Formula  System  Theory  Remark  log10(R_Cu(110)/R_HfO₂) for uptake at 150 °C  log10(R_Cu(110)/R_HfO₂) for uptake at 250 °C
clean Cu(110) vs. amorphous HfO₂ with 6.7 OH/nm²  initial uptake of tetrakis(dimethylamido)hafnium after the inhibitor butanethiol (100 Pa; a layer with a one-molecule gap in each cell wherever it stays), gas-phase precursor at a pressure of 10 Pa  transition-state theory on r2SCAN+rVV10 (no better than guessing on published processes)  this method missed its lab check on sticking probabilities; first steps on ideal surfaces, not a film's selectivity; one patch of a glass that a learned potential made; this approach missed its lab check on selectivity; uptake on Cu(110) is rough; uptake on HfO2 is rough  -24.3  -21.2